DFT results

| Compound | Symmetry | Case | Method | Remark | Result |
|---|---|---|---|---|---|
| oxygen vacancy in amorphous mixed In–Nb oxide, metal ratio In:Nb = 5:1 | - | average over sites | r2SCAN + transition-state theory | a learned potential made the glass; not checked against measurements; leaves out hops that are too fast for the theory, which lowers the mean | log10 of the lowest-barrier hop's rate per second (charge +2, the vacancy moves, at 100 °C) 5.2; log10 of the lowest-barrier hop's rate per second (charge +2, the vacancy moves, at 250 °C) 7.2; log10 of the lowest-barrier hop's rate per second (charge +2, the vacancy moves, at 400 °C) 8.5 |
| InGaZnO4 (amorphous, low density, 4.75 g/cm³) | - | Zn atom (bonded to 3 O and 1 H; to 4 O without the defect; 1.90 Å from the defect) at an O vacancy holding two H (charge 0; as two H on metals; the missing O was bonded to 1 In and 3 Zn; nearest metals Zn at 1.8 Å, In at 1.9 Å, Zn at 2.0 Å, Zn at 3.2 Å and Zn at 3.2 Å) | r2SCAN | not checked against measurements; a learned potential made the glass; includes a lasting rearrangement of the glass; with the core hole its sign may differ | initial-state Zn 1s binding-energy shift (relative to its element's mean in the defect-free film) 0.82 eV; initial-state Zn 1s binding-energy shift (relative to the same atom without the defect) 0.96 eV |
| Zn at the Cu(111)/Ti(0001) coincidence interface | - | one impurity atom per 0.66 nm², near-coincidence match of 4:3 surface cells, in-plane rotation 30°, misfit accommodated by straining the titanium -0.6% and -0.6% | r2SCAN | not checked against measurements; an idealized interface, with no sites tried inside the Ti; the conductor would break within itself first | free-surface segregation energy from a substitutional site in bulk Cu (negative if bound) (solute on the Cu fracture surface) -0.25 eV |
| stibnite diantimony trisulfide | - | oxygen interstitial (O(i)) | r2SCAN+rVV10 | - | Bader charge of the O atom (defect charge +4) -1.25 e; Bader charge of the O atom (defect charge 0) -1.21 e; Bader charge of the O atom (defect charge -2) -1.29 e |
| rock salt Zn0.67Mg0.33O with Sr on 16.7% of the cation sites | - | stress-free, one quasi-random Zn24Mg16Sr8O48 cell | HSE06 on r2SCAN+rVV10 geometries | not checked against measurements | highest filled level relative to the wurtzite phase's (aligned at the anions) 0.28 eV; lowest empty level relative to the wurtzite phase's (aligned at the anions) 0.40 eV |
| W(CH3)Cl5* → WCl5* + CH3* on W(110) | - | - | optB88-vdW//rev-vdW-DF2 | the same calculation in rev-vdW-DF2 missed its lab check; the path may rise further; the barrier may be far too high, as the path may not begin at the reactant's lowest pose; only an estimate, as no saddle converged | activation barrier from the adsorbed reactant 0.27 eV |
| gas-phase oxidative addition of CH4 to Rh(Me-amd)(CO)2 to give RhH(Me-amd)(CH3)(CO)2 | - | Me-amd: N,N'-dimethylacetamidinate | transition-state theory with Eckart tunneling on ωB97M-V//ωB97X-D3(BJ) | this method missed its lab check on rates; may be far slower at low pressure | log10 of the rate constant in cm³ molecule⁻¹ s⁻¹ (100 °C, high-pressure limit) -35.4; log10 of the rate constant in cm³ molecule⁻¹ s⁻¹ (200 °C, high-pressure limit) -30.6; log10 of the rate constant in cm³ molecule⁻¹ s⁻¹ (300 °C, high-pressure limit) -27.4; log10 of the rate constant in cm³ molecule⁻¹ s⁻¹ (400 °C, high-pressure limit) -25.1 |
| TaBr5* → TaBr4* + Br* over Si-terminated TaSi2(10-12) in the presence of 6.5 CH3 per nm² | - | surface cell area 1.53 nm² | r2SCAN+rVV10//rev-vdW-DF2 | the same calculation in rev-vdW-DF2 missed its lab check on clean surfaces' barriers; the saddle has no imaginary mode on a rigid slab; the surface itself rearranges; the layer rearranges into a higher form than its reference, and a lower one may exist; getting through the layer probably has a higher barrier | energy of the transition state relative to the gas-phase reactant -0.51 eV |
| amorphous In-Ga mixed oxide with a molar In-to-Ga ratio of 1:5 | - | Ga atom (with a share of the trapped electrons; neighbours O at 1.86, 1.90 and 1.99 Å; nearest metal Ga at 2.41 Å; 3.02 Å from the defect) at interstitial H (charge -1; as a hydroxyl; nearest metals Ga at 2.6 Å, Ga at 2.7 Å, Ga at 2.8 Å, Ga at 2.9 Å and Ga at 3.0 Å) | r2SCAN | not checked against measurements; a learned potential made the glass; metals trap two of the electrons, and in HSE06 such forms are almost never as stable as charge +1; includes a lasting rearrangement of the glass; without the cell's charged background, about 0.2 eV higher per unit of positive charge; with the core hole its sign may differ | initial-state Ga 1s binding-energy shift (relative to its element's mean in the defect-free film) -0.10 eV; initial-state Ga 1s binding-energy shift (relative to the same atom without the defect) -0.16 eV |
| gas-phase dissociative ionization e⁻ + PCl2(hmds) → PCl(hmds)⁺ + Cl + 2 e⁻ | - | hmds: bis(trimethylsilyl)amido | r2SCAN-D4//ωB97X-D3(BJ) | not checked against measurements | thermochemical threshold energy at 0 K 9.78 eV |
| cobalt metal | #194 | fully relaxed (11-20)[0001] shear deformation | PBEsol | - | distance between the Co-Co neighbours that the load stretches most (at 0% shear strain) 2.440 Å; distance between the Co-Co neighbours that the load stretches most (at 1.4% shear strain) 2.454 Å; distance between the Co-Co neighbours that the load stretches most (at 3.5% shear strain) 2.477 Å; distance between the Co-Co neighbours that the load stretches most (at 7% shear strain) 2.520 Å; distance between the Co-Co neighbours that the load stretches most (at 10.5% shear strain) 2.569 Å |
| 4H-SiC(000-1) with one H per top C atom, after an uptake of 12.2 H nm⁻² | - | removal of one surface atom as CH4(g), 0.98 nm² surface cell | rev-vdW-DF2//r2SCAN+rVV10 | not checked against measurements; a rebuilt layer, which a real surface needn't reach; an upper bound; on the hexagonally stacked one of this polytype's two terraces | removal energy (at the easiest site found, with any ligands taken from the surface) 3.39 eV |
| PdAl | #198 | defect pair of an aluminum vacancy and the nitrogen interstitial (V(Al)–N(i)) | RPBE + defect scattering theory | not checked against measurements; another form may be the real one | residual resistivity in the dilute limit 51.3 μΩ cm per at.% |
| Si nitride Si-N scission by HF (Si(OH)3-NH2 cluster, aqueous phase) | - | no extra explicit waters, [etchant] = 1 mol/L, by an associative mechanism | r2SCAN-D4/SMD//B3LYP-D4 | this method missed its lab check; ωB97M-V's Si-N barriers are far below those from measured etch rates | Gibbs energy barrier at 25 °C (largest rise from the reactants or any minimum reached first) 21.0 kJ/mol; log10 of the Eyring rate per bond in s⁻¹ (25 °C, 1 mol/L of etchant) 9.1 |
| hydroxylated α-cristobalite SiO2(101) (single silanols, 4.9 OH/nm²) | - | band of the bend of OH bonded to Si (mixed with the Si-O stretch of OH bonded to Si; motion of the slab's own bonds; the lower in wavenumber of 2 such; 2 modes per cell) at the reacting site after the step Hf-O-H* + HfCl4 → Hf-O-HfCl3* + HCl (earlier: HfCl4 binds at O-H and loses Cl as HCl, then H2O replaces the grafted group's Cl with OH, releasing HCl (three times)), cell area 1.6 nm² | rev-vdW-DF2 | not checked against measurements; the product may have lower forms | infrared intensity (per cell, field normal to the surface) 52 km/mol |
| cubic calcium difluoride | - | defect pair of a calcium vacancy and a nickel-on-calcium substitution (V(Ca)–Ni(Ca)), in the lowest-energy configuration along its migration path | PBEsol | a rival form or path lies close; the supercell may bias an open shell's anisotropy; not checked against measurements | lowest principal value of the elastic dipole (positive if it expands the crystal) (charge -2, Fermi level at the valence band top) 1.3 eV; middle principal value of the elastic dipole (positive if it expands the crystal) (charge -2, Fermi level at the valence band top) 5.3 eV; highest principal value of the elastic dipole (positive if it expands the crystal) (charge -2, Fermi level at the valence band top) 10.0 eV |
| a free-standing (210) film of 8 cation layers cut from antipolar orthorhombic (Pbca) ZrO2 | - | indexed on a 10.1 × 5.3 × 5.1 Å cell, with 3 H2O taken up on each face per 74 Å² cell | r2SCAN+rVV10 | this method missed its lab check | surface energy (mean of both faces, relative to the crystal and free H2O at 0 K) 0.63 J/m2; energy change from the bare film (per H2O taken up, negative if favorable) -1.914 eV |
| [Ce(C2H3O2)2(OH)(H2O)3](aq) | - | distorted dodecahedral, doublet, ligand bound by 4 carboxyl O; ligand, in any protonation state: acetate | ωB97M-V/SMD//B3LYP-D4 with no outer waters | - | lowest Wiberg bond order from Ce to the ligand's carboxyl O 0.27; highest Wiberg bond order from Ce to the ligand's carboxyl O 0.32; Wiberg bond order from Ce to hydroxide 0.80; lowest Wiberg bond order from Ce to water 0.26; highest Wiberg bond order from Ce to water 0.27 |
| Si2CN4 | Aea2 | Sb on C's site, with chemical potentials relative to the elements of 0 eV for Sb and 0 eV for C | r2SCAN with HSE06 band edges + a polaron self-interaction correction | the host itself is unstable; the chemical potentials are unsure; not converged with the cell's size; not checked against measurements | formation energy with Fermi level at valence band top (charge 0) 3.50 eV |
| CO2 adsorbed on silicon (100)-(2×1) with one NH2 and one H on every dimer, the NH2 groups lined up on the same side of the row | - | molecular adsorption, coverage 0.85 nm⁻² | HSE06-D3//r2SCAN+rVV10 | not checked against measurements; at best metastable, as a reacted form is lower in r2SCAN+rVV10 | adsorption energy (negative if bound) -0.25 eV |
| supported cluster of 5 zinc atoms on bare β-Si3N4(0001) | - | unreacted with the surface | rev-vdW-DF2 | the same calculation in r2SCAN+rVV10 missed its lab check; the surface is metastable, as it has a lower form | energy of the heaped or upright form less the flat-lying form 0.40 eV |
| amorphous In-Zn mixed oxide with a molar In-to-Zn ratio of 1:5 | - | Zn atom (bonded to 4 O at 1.89 to 2.04 Å), quenched sample no. 4, free of defects | HSE06 on r2SCAN geometries | such values missed their lab check; a learned potential made the glass; the sign means little, as η is near 1 | quadrupole coupling C_Q of ⁶⁷Zn 26.4 MHz |
| Ta4N3 | I4/mmm | interstitial Sn, vacancy-ordered rock-salt structure | r2SCAN | - | Bader charge of Sn -0.70 e; magnetic moment of Sn 0 μB; relaxation volume 22.6 Å³; shortest Sn-Ta distance 2.49 Å; shortest Sn-N distance 3.01 Å |
| Ga3AlP4 | #215 | lead-on-gallium substitution (Pb(Ga)), atomically ordered alloy | DD-RSH-CAM | - | distance from the Pb atom to its nearest neighbour, P (charge +1) 2.54 Å; displacement of the Pb atom from the lattice site (charge +1) 0.00 Å; distance from the Pb atom to its nearest neighbour, P (charge 0) 2.63 Å; displacement of the Pb atom from the lattice site (charge 0) 0.01 Å; distance from the Pb atom to its nearest neighbour, P (charge -1) 2.69 Å; displacement of the Pb atom from the lattice site (charge -1) 0.34 Å |
| Ir(100) with adsorbed CH3C(O)2CHC(CH)O | - | - | rev-vdW-DF2 | this method missed its lab check | formation energy (against CH4(g), H2O(g) and H2(g)) 4.80 eV |
| wurtzite AlN with 12.5% Li and 12.5% P on the cation sublattice | - | stress-free, one Al36Li6P6N48 SQS, most favourable unconstrained ferroelectric reversal path identified in a cell of 48 f.u. | HSE06 on r2SCAN+rVV10 geometries | - | calculated band gap (at the transition state) 1.45 eV |
| amorphous HfO2 surface bearing 6.7 OH per square nanometre | - | etch step *Hf + *OH + HCl(g) → *Hf-Cl + H2O(g) (HCl turning OH into H2O), 1.19 nm² surface cell | r2SCAN+rVV10 | one patch of a glass that a learned potential made | length of the new Hf-Cl bond in the product 2.53 Å |
| FE Hf0.5Zr0.5O2(111) (Pca2_1) between (111)-oriented iridium plates with no voltage across them | - | 6 cation planes thick, ordered alloy, fcc Ir strained to fit the film, abrupt single-domain model, polarization counted from cubic fluorite, polarized from bottom to top, with one O vacancy just above cation plane 1 from the bottom (by its place in the cubic fluorite), on a site that is threefold in the bulk, one per 45 Å², neutral cell, planes counted from the interface that the polarization points away from | r2SCAN+rVV10 | not checked against measurements | out-of-plane polar cation-anion offset in cation plane 1 -0.07 Å; out-of-plane polar cation-anion offset in cation plane 2 0.19 Å; out-of-plane polar cation-anion offset in cation plane 3 0.18 Å; out-of-plane polar cation-anion offset in cation plane 4 0.18 Å; out-of-plane polar cation-anion offset in cation plane 5 0.18 Å; out-of-plane polar cation-anion offset in cation plane 6 0.24 Å |
| Br-terminated Ge(100)-(2×1) (one Br per dimer atom) | - | etch step (*Ge)2(*GeBr)GeBr + HCl(g) → (*Ge)2GeBrCl + *GeHBr (HCl breaking the Ge-Ge dimer bond), 1.28 nm² surface cell | r2SCAN+rVV10 | - | zero-point correction to the activation barrier (from the adsorbed state) -0.08 eV; zero-point correction to the transition-state energy (relative to the separated reactants) -0.06 eV; zero-point correction to the adsorption energy before reaction 0.02 eV; zero-point correction to the reaction energy (from the separated reactants to the product) 0.05 eV |
| diamond (carbon) | - | substitutional palladium (Pd(C)), charge 0, spin 1, about C3v symmetry, nucleus: C with 4 C at 1.51 to 1.56 Å and 1 Pd at 2.49 Å, 2.49 Å from the atom with the most spin, mean of 3 alike | HSE06 | - | isotropic ¹³C hyperfine coupling a -7.03 MHz; axial ¹³C hyperfine coupling b (A∥ = a + 2b) 0.39 MHz; net spin on the atom (in its Voronoi cell) -0.004 electrons; net s spin on the atom (in its PAW sphere) -0.002 electrons; net p spin on the atom (in its PAW sphere) -0.009 electrons |
| single W adatom on Mo(110) with Pd in a quarter of its top layer | - | - | r2SCAN+rVV10 | not checked against measurements; the added element's arrangement is assumed | hopping diffusion barrier in the easiest direction 1.289 eV; barrier for exchange with a surface atom 0.950 eV |
| amorphous In2O3 | - | O atom (bonded to 3 In; 3.15 Å from the defect) at an O vacancy with one H 2.5 Å away (charge -1; as H on metal; the missing O was bonded to 3 In; the metals nearest to the vacant site are In at 1.7 Å, In at 2.0 Å, In at 2.5 Å, In at 3.3 Å and In at 4.0 Å) | HSE06 on r2SCAN geometries | such values missed their lab check; a learned potential made the glass; it may ionize in a larger cell; metals trap two of the electrons, and in HSE06 such forms are almost never as stable as charge +1 | quadrupole coupling C_Q of ¹⁷O 4.71 MHz |